[TASK] CdZn4SeTe4 in R3m, rhombohedral: electron band mass = 0.18 mₑ
[PBE0] GdVO4 in I41/amd: net magnetic moment μ = 1.17 μB/atom
[N12] Li3H3N2 in Pm, monoclinic: cell volume per atom = 8.0 Å³ per atom
[HSE] KMgTlF4 in I4mm, tetragonal: computed minimum direct band gap = 5.132 eV